Calculated properties

* trigonal Al3Ni2 in P-3m1, No. 164, Ni excess of 0.2 at.%: RPBE + transition-state theory with r2SCAN vibrations (remark: the same calculation in r2SCAN missed its lab check on diffusion in compounds; leaves out a mechanism that could be faster; a lower path may exist) Ea(Df.u., ⊥ c, 300 °C) for net transport of whole formula units, non-tracer 2.86 eV, lg(D⊥c/(cm²/s)) for net, non-tracer transport of complete formula units, T = 100 °C -40.9, lg(D⊥c/(cm²/s)) for net, non-tracer transport of complete formula units, T = 300 °C -27.4, lg(D⊥c/(cm²/s)) for net, non-tracer transport of complete formula units, T = 400 °C -23.6
* m-O2Zr, beryllium on the zirconium site (BeZr), lowest-energy configuration for each charge state: HSE06 (remark: not checked against measurements) min eig(Pij), elastic dipole tensor, q = -2, EF − E_VBM = 0 (positive for expansion) -1.8 eV, P2 (principal elastic dipole components ordered P1 ≤ P2 ≤ P3, positive = expansive), q = -2, EF = E_VBM 0.4 eV, largest elastic dipole eigenvalue at charge -2, Fermi energy at the valence-band maximum (positive if the lattice expands) 10.1 eV
* anatase (O2Ti), boron in an interstitial position (B_i): HSE06 (remark: a lower state may be missing; this method missed its lab check) highest stable charge q 3 e, lowest stable charge state 0.00 e
* aqueous cleavage of the Si-O bond of Si(C2H5)(OH)2-OSiH3 (a cluster model of a low-k film or a silane's monolayer) by HF with H3O⁺, associative route in 1 M pre-associated etchant with 3 extra explicit solvent waters: ωB97M-V/SMD//B3LYP-D4 (remark: this method missed its lab check) activation free energy at 25 °C (largest rise from the reactants or any earlier minimum) 63.4 kJ mol⁻¹, log10 of the Eyring rate constant per bond (s⁻¹) at 25 °C and 1 M preassociated etchant 1.7
* gaseous Pt(CO)3, name: tricarbonylplatinum: ωB97X-D3(BJ) center–ligand internuclear distance R(Pt–C) 1.947 Å, angle subtended at Pt by two C atoms 120 °
* gaseous CH3F, 10 Pa in N2 carrier gas at 100 Pa: unimolecular rate theory on ωB97M(2)//PBE0-D3(BJ) (remark: the same calculation in ωB97M-V missed its lab check on main-group rates) log10 of the total unimolecular decomposition rate constant in s⁻¹ at 100 °C, one-step channels -44.2, log10 of the total unimolecular decomposition rate constant in s⁻¹ at 200 °C, one-step channels -32.1, log10 of the total unimolecular decomposition rate constant in s⁻¹ at 300 °C, one-step channels -24.3, log10 of the total unimolecular decomposition rate constant in s⁻¹ at 400 °C, one-step channels -18.8
* free-standing h-BN monolayer with an Se adatom: rev-vdW-DF2 stable defect charge q (EF = midgap) 0.00 e
* an O vacancy near the interface of amorphous SiO2 on monolayer MoS2, 1.8 Å into the amorphous SiO2 from interface 1, at a site bonded to 2 Si: HSE06+D3(BJ) (remark: one site in one model; includes a wider rearrangement of the stack; not converged with the cell's size; this method missed its lab check) effective correlation energy U (negative for negative-U behavior), charge state +1 -1.81 eV